We ran r²SCAN on Zr₃CN₂ (space group P-3m1) and found that its K_0 is 250 GPa.